DFT results

CsSrCO₃F [P-6m2] by HSE06 hybrid DFT => theoretical E_g 6.00 eV
Cd₈Se₃Te₅ [P3m1] by r2SCAN meta-GGA => theoretical E_g 0.72 eV